Crystal & Symmetry & System & Theory & Result \\
\hline
ZnHg2SeTe2 & C2, monoclinic & - & hybrid DFT (HSE06) & a 7.279 Å; unit-cell parameter b 4.942 Å; c lattice constant 10.17 Å; theoretical density 7.302 g/cm³; average nearest-neighbor distance ⟨dNN⟩ 2.583 Å; mean bond length at the Zn site for 4-fold coordination 2.697 Å \\
Pt12PdIn3 & P4/mmm, tetragonal & magnesium atom occupying an indium lattice site (site 1 of 2), 1 out of 6 & DFT (r2SCAN) & a 3.994 Å; c lattice constant 15.85 Å; doped-site bond distance d_avg, averaged over the 12 nearest neighbours 2.805 Å; relative change in mean atomic volume -0.787 % \\
fct CoPt & - & bismuth atom occupying a platinum lattice site, 1 out of 16 & DFT (r2SCAN) & a 2.698 Å; c lattice constant 3.757 Å; doped-site bond distance d_avg, averaged over the 12 nearest neighbours 2.784 Å; relative change in mean atomic volume 2.440 % \\
rhenium dioxide trifluoride & P21/c, monoclinic & nitrogen atom occupying an oxygen lattice site (site 2 of 2), 1 out of 16 & r2SCAN+rVV10 & a 5.371 Å; unit-cell parameter b 4.841 Å; c lattice constant 12.31 Å; average distance from the impurity site to its closest neighbour 1.724 Å; relative change in mean atomic volume 0.508 % \\